With GGA-PBE, we obtain for GaLuN2 (R-3m, No. 166) (remark: doubtful: it includes the strain energy of another functional's geometry) a ΔHf of -0.9 eV atom⁻¹.